Computed values

beta-Ga₂O₃, (Si_{Ga} + Zn_{Ga}) complex, charge +1, spin 1/2, on the Ga site with 4 O at a mean 1.84 Å and the Ga site with 4 O at a mean 1.84 Å, about C1 symmetry, nucleus: Ga with 6 O at 1.93 to 2.07 Å, 2.03 Å from the atom with the most spin by PBEsol on HSE06 geometries (remark: the isotropic part lacks core polarization) -> gallium-69 contact hyperfine constant -42.9 MHz, ⁶⁹Ga anisotropic hyperfine parameter b (A∥ = a + 2b) -0.28 MHz
hexagonal GaN, (Be_{Ga} + V_{N}) complex, charge +1, spin 1/2, about C3v symmetry, nucleus: Ga with 3 N at 1.90 to 1.91 Å, with the most spin, mean of 3 alike by r2SCAN on HSE06 geometries (remark: this charge is never the stable one; the isotropic part lacks core polarization; in a test radical the isotropic part was over 25% off the all-electron value) -> gallium-69 contact hyperfine constant 175 MHz, ⁶⁹Ga anisotropic hyperfine parameter b (A∥ = a + 2b) 35.5 MHz